compound  case  functional  remark  result
α-cristobalite SiO2(101) with a single-silanol density of 4.9 nm⁻²  band of the bend of OH bonded to Si (one mode per cell) at the reacting site after the step O-H* + Hf(OEt)4 → O-Hf(OEt)3* + EtOH, supercell cross-section 1.6 nm²  r2SCAN+rVV10  such values missed their lab check in r2SCAN+rVV10; the product may have lower forms  harmonic vibrational frequency 1142 1/cm; harmonic vibrational frequency upon H-to-D isotopic substitution 838 1/cm
hydroxylated m-HfO2(-111) surface (OH coverage: 2.3 nm⁻² terminal, 2.3 nm⁻² bridging)  band of the rock of CH3 bonded to Si (the 3rd highest in wavenumber of 3 such; one mode per cell) at the reacting site after the step O-H* + SiMe3Cl → O-SiMe3* + HCl, supercell cross-section 1.3 nm²  rev-vdW-DF2  such values missed their lab check in r2SCAN+rVV10; the product may have lower forms  harmonic vibrational frequency 657 1/cm